CH₂N* dissociating to CH₂* + N* on Al/Cu-terminated η2-CuAl(001) (b < c < a) / harmonic transition-state theory on r2SCAN+rVV10//rev-vdW-DF2 (remark: the same calculation in rev-vdW-DF2 missed its lab check on barriers; a structure isn't fully relaxed; a lower minimum than the products' lies just after the saddle) / base-10 logarithm of the per-site reverse rate constant in s⁻¹ at 300 °C and unit coverages: -1.4
the aqueous cleavage of the Si-O bond of Si(OH)2F-OSi(OH)3 (a cluster model of SiO2) by HF, 4 further explicit waters, etchant at 1 mol/L, associative path / r2SCAN-D4/SMD//B3LYP-D4 (remark: this method missed its lab check) / complexation free energy at 25 °C (reactant complex minus separated reactants): 2.4 kJ mol⁻¹ / G(TS1) − G(separated reactants) for Si–F formation at 25 °C: 27.1 kJ mol⁻¹ / relative free energy ΔG of the adduct IM1 at 25 °C (separated reactants taken as zero): 7.3 kJ mol⁻¹ / G(TS2) − G(separated reactants) for H transfer at 25 °C: 24.9 kJ mol⁻¹ / free energy of intermediate 2 (an adduct) with respect to the isolated reactants at 25 °C: 25.8 kJ mol⁻¹ / ΔG(separated reactants → Si-O cleavage TS3) at 25 °C: 34.4 kJ mol⁻¹
amorphous-phase Hf₂Si₂O₅N₂, reaction Hf-N + HCl → Hf-Cl + H-N of one molecule with one Hf-N bond, at one 2.06 Å bond picked for a low product, with the attacked Hf bonded to 5 O and 1 N, and the leaving N to 1 Si and 2 Hf at angles of 100° and 120° to the bond / r2SCAN+rVV10 (remark: this method missed its lab check on reaction energies; a learned potential made the glass; other bonds change too; the search is unsure in glasses with a metal; the molecule falls apart with no barrier; the attacked bond doesn't fully break; counted from a lower form of the glass) / ΔG_rxn (25 °C, each gas at 1 bar): -0.86 eV / ΔG_rxn (400 °C, each gas at 1 bar): -0.24 eV / ΔG_rxn (900 °C, each gas at 1 bar): 0.57 eV
Ga₂O₃ with an amorphous structure, O atom (neighbours Ga at 1.86 Å (which has 5 O), Ga at 1.92 Å (6 O), Ga at 1.95 Å (5 O)), sample 7, generated by quenching, no defect introduced, smeared by 1 eV, energy axis anchored to the peak position measured for ZnO / r2SCAN with half a core hole (remark: such values missed their lab check; a learned potential made the glass) / E_onset (O K-edge, σ = 0.25 Mb): 532.60 eV / O K-edge absorption centroid position in the 528–548 eV window: 539.76 eV / position of the 1st of 4 absorption peaks at the O K edge: 535.1 eV / energy of the 2nd of 4 peaks in the O K-edge XANES: 539.3 eV / E_peak (O K-edge absorption, peak 3 of 4): 542.8 eV / 4th peak energy in O K-XANES (of 4 peaks): 546.8 eV